DFT results

TiTaCo2Si2 [Amm2] by HSE06 => softest optical mode frequency at q = 0 (negative if unstable) 89.26 cm⁻¹